Simulation summary

Crystal, Symmetry, Case, Functional, Remark, Result
Ta₃Cr₃C₂N₄, No. 156, -, r²SCAN, -, total magnetic moment per atom 0.60 μ_B/atom
Pt₇In, No. 225, -, r²SCAN, doubtful, D(E) averaged from about 0.2 eV below to about 0.2 eV above E_F 1.053 states/eV per atom
Ti₃VO₈, No. 71, (100) in-plane biaxial strain of -0.75%, r²SCAN, -, mean atomic volume 10.2 Å^3/atom
LiRhSi₂, No. 11, -, GGA-PBEsol, -, formation energy per atom -0.50 eV atom⁻¹